compound & system & theory & remark & shortest edge of the pseudocubic cell [Å] & middle edge of the pseudocubic cell [Å] & longest edge of the pseudocubic cell [Å] \\
\hline
Lu-doped, O-deficient tetragonal HfO2 (P42/nmc) with Lu on 6.25% of cation sites and compensating vacancies on 1.56% of O sites & stress-free, one quasi-random Hf30Lu2O63 cell & DFT (r2SCAN) & not checked against measurements; the tetragonal cell has distorted in this method & 5.075 & 5.096 & 5.181 \\